ScAgGa2 (space group P4/mmm) by r²SCAN => number of 4p electrons per gallium atom in filled states 2.3, gallium 4p band centre (filled states only, Fermi level at zero) -3.03 eV
ScAu2Ga (space group P63/mmc) by r²SCAN => number of 4p electrons per gallium atom in filled states 2.7, gallium 4p band centre (filled states only, Fermi level at zero) -3.62 eV
Sr3Pd2Al3 (space group Pnma) by r²SCAN => number of 4d electrons per palladium atom in filled states 9.4, palladium 4d band centre (filled states only, Fermi level at zero) -3.42 eV, number of 3p electrons per aluminum atom in filled states 2.5, aluminum 3p band centre (filled states only, Fermi level at zero) -1.86 eV
C8H12O4S (space group P21) by r2SCAN+rVV10 => number of 2p electrons per carbon atom in filled states 2.6, occupied C 2p band center relative to the valence band maximum -5.37 eV, number of 1s electrons per hydrogen atom in filled states 0.7, occupied H 1s band center relative to the valence band maximum -5.10 eV, number of 2p electrons per oxygen atom in filled states 4.5, occupied O 2p band center relative to the valence band maximum -4.14 eV
CsI7Br12 (space group P-1) by r2SCAN+rVV10 => number of 5p electrons per cesium atom in filled states 6.0, occupied Cs 5p band center relative to the valence band maximum -7.39 eV, number of 5p electrons per iodine atom in filled states 4.6, occupied I 5p band center relative to the valence band maximum -2.40 eV, number of 4p electrons per bromine atom in filled states 5.2, occupied Br 4p band center relative to the valence band maximum -2.11 eV
AuZn6Ga2 (space group Immm) by r²SCAN => number of 4p electrons per gallium atom in filled states 3.5, gallium 4p band centre (filled states only, Fermi level at zero) -3.10 eV
La2Zn3Al6 (space group P-62m) by r²SCAN => number of 5d electrons per lanthanum atom in filled states 2.5, lanthanum 5d band centre (filled states only, Fermi level at zero) -2.08 eV, number of 4f electrons per lanthanum atom in filled states 0.1, lanthanum 4f band centre (filled states only, Fermi level at zero) -1.58 eV, number of 3d electrons per zinc atom in filled states 9.9, zinc 3d band centre (filled states only, Fermi level at zero) -7.63 eV
Hf2NiCu3In2 (space group P3m1) by r²SCAN => number of 5d electrons per hafnium atom in filled states 3.2, hafnium 5d band centre (filled states only, Fermi level at zero) -2.44 eV, number of 3d electrons per nickel atom in filled states 8.8, nickel 3d band centre (filled states only, Fermi level at zero) -2.00 eV, number of 3d electrons per copper atom in filled states 9.7, copper 3d band centre (filled states only, Fermi level at zero) -3.59 eV
Gd3Ga5O12 (space group Ia-3d) by r²SCAN => number of 4p electrons per gallium atom in filled states 0.8, occupied Ga 4p band center relative to the valence band maximum -3.00 eV, number of 2p electrons per oxygen atom in filled states 4.9, occupied O 2p band center relative to the valence band maximum -1.79 eV
Sc4GaSbN (space group Cmcm) by r²SCAN => number of 3d electrons per scandium atom in filled states 1.8, scandium 3d band centre (filled states only, Fermi level at zero) -2.49 eV, number of 4s electrons per gallium atom in filled states 1.3, gallium 4s band centre (filled states only, Fermi level at zero) -6.45 eV, number of 4p electrons per gallium atom in filled states 2.8, gallium 4p band centre (filled states only, Fermi level at zero) -1.68 eV
ScPd2Cd (space group Fm-3m) by r²SCAN => number of 3d electrons per scandium atom in filled states 1.7, scandium 3d band centre (filled states only, Fermi level at zero) -2.52 eV, number of 4d electrons per palladium atom in filled states 9.4, palladium 4d band centre (filled states only, Fermi level at zero) -3.24 eV, number of 4d electrons per cadmium atom in filled states 9.9, cadmium 4d band centre (filled states only, Fermi level at zero) -9.01 eV
NaCl-type TbS by r²SCAN => number of 5d electrons per terbium atom in filled states 2.3, number of 3p electrons per sulfur atom in filled states 4.6, sulfur 3p band centre (filled states only, Fermi level at zero) -5.54 eV
VMnGe (space group Pnma) by r²SCAN => number of 3d electrons per vanadium atom in filled states 4.0, vanadium 3d band centre (filled states only, Fermi level at zero) -1.93 eV, number of 3d electrons per manganese atom in filled states 5.7, manganese 3d band centre (filled states only, Fermi level at zero) -2.84 eV, number of 4s electrons per germanium atom in filled states 1.4, germanium 4s band centre (filled states only, Fermi level at zero) -9.75 eV
NiAuSb4 (space group P21/c) by r²SCAN => number of 5p electrons per antimony atom in filled states 3.3, antimony 5p band centre (filled states only, Fermi level at zero) -3.40 eV
Rb3Sc2CrTe6 (space group C2/m) by r2SCAN+rVV10 => number of 4p electrons per rubidium atom in filled states 6.0, occupied Rb 4p band center relative to the valence band maximum -11.85 eV, number of 3d electrons per scandium atom in filled states 1.6, number of 3d electrons per chromium atom in filled states 4.8, occupied Cr 3d band center relative to the valence band maximum -2.14 eV, number of 5s electrons per tellurium atom in filled states 1.8
C16H19BrN2O2 (space group P21) by r2SCAN+rVV10 => number of 2p electrons per nitrogen atom in filled states 3.2, occupied N 2p band center relative to the valence band maximum -6.23 eV, number of 4p electrons per bromine atom in filled states 5.0, occupied Br 4p band center relative to the valence band maximum -2.95 eV